Within r2SCAN, Co2Pd8Ga in C2/m is found to have a DOS within ~0.4 eV of EF of 0.721 states/eV per atom, a spin polarization P close to the Fermi level of -43.41 % and a largest local spin magnetic moment μ_spin of 2.213 Bohr magnetons. MgAuSn2 in Cmcm was studied in PET-OMat-S (machine-learned potential), where its min. optical phonon freq. at Γ (imag. as negative) equals 22.53 cm^-1.